Computed values

1. cubic europium sulfide (EuS) [Fm-3m], (001)-oriented surface, 5.7-Å-thick slab: PBEsol mean distance to the nearest neighbour 2.821 Å, distance between the film's outermost nuclei 2.950 Å, shortest distance between two atoms 2.821 Å
2. ZrTiPt2Si2 [Pmn21], (100) surface, 3.9 Å film: PBE mean distance to the nearest neighbour 2.549 Å, distance between the film's outermost nuclei 2.568 Å, shortest distance between two atoms 2.488 Å
3. rhombohedral zinc germanium nitride (ZnGeN2) [R3m], (11-20)-oriented surface, 6.4-Å-thick slab: PBEsol mean distance to the nearest neighbour 1.839 Å, distance between the film's outermost nuclei 5.315 Å, shortest distance between two atoms 1.748 Å
4. trigonal ordered In0.5Al0.5N [P3m1], (11-20)-oriented surface, 10.0-Å-thick slab: PBE mean distance to the nearest neighbour 1.933 Å, distance between the film's outermost nuclei 8.768 Å, shortest distance between two atoms 1.820 Å
5. orthorhombic titanium orthosilicate (TiSiO4) [Cmmm], (010)-oriented surface, 6.4-Å-thick slab: PBE mean distance to the nearest neighbour 1.794 Å, distance between the film's outermost nuclei 5.729 Å, shortest distance between two atoms 1.692 Å
6. hexagonal tungsten dinitride (WN2) [P6_3/mmc], (11-20)-oriented surface, 8.7-Å-thick slab: PBEsol mean distance to the nearest neighbour 1.586 Å, distance between the film's outermost nuclei 7.229 Å, shortest distance between two atoms 1.320 Å
7. TaNbC2 [P-3m1], (10-10) surface, 10.8 Å film: PBEsol mean distance to the nearest neighbour 2.192 Å, distance between the film's outermost nuclei 9.303 Å, shortest distance between two atoms 2.134 Å
8. α-cristobalite-like carbon dioxide [P4_12_12], (100)-oriented surface, 4.0-Å-thick slab: LDA mean distance to the nearest neighbour 1.241 Å, distance between the film's outermost nuclei 4.487 Å, shortest distance between two atoms 1.186 Å
9. cattierite (cobalt disulfide), (001)-oriented surface, 8.1-Å-thick slab: PBEsol mean distance to the nearest neighbour 2.171 Å, distance between the film's outermost nuclei 6.660 Å, shortest distance between two atoms 2.141 Å
10. tetragonal lithium thiophosphate (Li3PS4) [I-42m], (100)-oriented surface, 8.3-Å-thick slab: PBEsol mean distance to the nearest neighbour 2.153 Å, distance between the film's outermost nuclei 8.090 Å, shortest distance between two atoms 2.012 Å
11. hexagonal Nb2BP [P6_3/mmc], (11-20)-oriented surface, 6.7-Å-thick slab: PBE mean distance to the nearest neighbour 2.280 Å, distance between the film's outermost nuclei 5.232 Å, shortest distance between two atoms 2.190 Å
12. tetragonal Al3PAs2 [I-4m2], (100)-oriented surface, 3.9-Å-thick slab: LDA mean distance to the nearest neighbour 2.338 Å, shortest distance between two atoms 2.278 Å